DFT results

We ran transition-state theory on r2SCAN+rVV10 (no better than guessing on published processes) on the initial uptake of MoCl5 after the inhibitor CF3COOH (100 Pa; a layer with a one-molecule gap in each cell wherever it stays) on clean Mo(110) vs. a-Si₃N₄, σ(NH₂) = 4.3 nm⁻², σ(NH) = 4.3 nm⁻² (precursor pressure of 10 Pa) (remark: this method missed its lab check on sticking probabilities; first steps on ideal surfaces, not a film's selectivity; one patch of a glass that a learned potential made; the limits are for a further step that takes 1 s or no time; the slab has a lower form; this approach missed its lab check on selectivity; uptake on Mo(110) is rough; uptake on Si3N4 is rough) and found that its lower bound on log10(r_uptake on Mo(110) / r_uptake on Si₃N₄) at 400 °C is 4.2 and its upper limit of log10 of the uptake rate on Mo(110) over that on Si₃N₄ at 400 °C is 6.3.